At the r2SCAN level, Pd₄Cu₃In₂ (001) (space group C2/m) (15.9 Å thick film) shows a computed bandgap energy of 0.00 eV.